First-principles data

When monoclinic AgTeO₃ [P2₁/m, no. 11] is calculated with evGW0@PBEsol, the theoretical lowest direct bandgap is 2.834 eV.
When trigonal Ti₃Br₂Cl₄ [P3m1, no. 156] (at the lattice parameters of Zr₃Br₂Cl₄) is calculated with r2SCAN+rVV10, the theoretical lowest direct bandgap is 0.428 eV.
We ran SCAN on hexagonal SnKAs [P6₃mc, no. 186] (+1% (101̄0) biaxial strain) and found that its theoretical lowest direct bandgap is 0.577 eV.
We ran HSE06 on monoclinic Al₂In₂BP₅ [Cm, no. 8] (+2.4% (010) biaxial strain) and found that its theoretical lowest direct bandgap is 1.584 eV, its total energy per atom referenced to zero strain is 14.04 meV atom⁻¹ and its average in-plane normal stress (+ tensile, − compressive) is 4.556 GPa.